TaPtNiCu(100) surface (No. 119), film thickness 5.7 Å; GAM (remark: doubtful: it includes the strain energy of another functional's geometry); surface energy per unit area 2.4 J/m2
AuIn<sub>8</sub>(110) surface (No. 139), film thickness 13.9 Å; DFT-r2SCAN; surface energy per unit area 0.3 J/m2
Sc<sub>3</sub>RuPt<sub>2</sub>(10-10) surface (No. 164), film thickness 11.8 Å; GAM (remark: doubtful: it includes the strain energy of another functional's geometry); surface energy per unit area 1.7 J/m2
Pt<sub>5</sub>NiCu<sub>6</sub>(001) surface (No. 71), film thickness 5.7 Å; PBEsol+SOC; surface energy per unit area 2.1 J/m2
Ti<sub>2</sub>ZnO(001) surface (No. 63), film thickness 4.1 Å; DFT-PBEsol; surface energy per unit area 1.5 J/m2
MgZrPd<sub>2</sub>(110) surface (No. 225), film thickness 6.9 Å; DFT-PBEsol; surface energy per unit area 1.5 J/m2
Ta6WC7 (C2/m), (001) surface, 13.9 Å film; WC (remark: doubtful: it includes the strain energy of another functional's geometry); surface energy per unit area 2.7 J/m2
TaAl<sub>6</sub>(001) surface (No. 139), film thickness 14.3 Å; r²SCAN+SOC; surface energy per unit area 1.2 J/m2
Hf<sub>3</sub>Te(110) surface (No. 82), film thickness 7.9 Å; PET-OMat-S (machine-learned potential); surface energy per unit area 1.0 J/m2
Fe<sub>4</sub>CoPt<sub>3</sub>(100) surface (No. 139), film thickness 9.4 Å; DFT-HSE06 (remark: doubtful: it includes the strain energy of another functional's geometry); surface energy per unit area 2.0 J/m2
TiCoPtGa (I-4m2), (100) surface, 5.8 Å film; DFT-r2SCAN; surface energy per unit area 2.3 J/m2
RuSn<sub>4</sub>(110) surface (No. 68), film thickness 11.0 Å; PET-OMAD-S (machine-learned potential); surface energy per unit area 0.8 J/m2
Mn<sub>8</sub>Si(110) surface (No. 139), film thickness 5.2 Å; SevenNet-l3i5 (machine-learned potential); surface energy per unit area 2.8 J/m2
La<sub>5</sub>SnTe<sub>4</sub>(110) surface (No. 87), film thickness 14.4 Å; mBEEF (remark: doubtful: it includes the strain energy of another functional's geometry); surface energy per unit area 0.5 J/m2
Nb<sub>4</sub>Au(100) surface (No. 12), film thickness 6.7 Å; HSEsol (remark: doubtful: it includes the strain energy of another functional's geometry); surface energy per unit area 3.7 J/m2
V<sub>4</sub>SbSe<sub>8</sub>(001) surface (No. 216), film thickness 10.2 Å; PET-OMat-S (machine-learned potential); surface energy per unit area 0.1 J/m2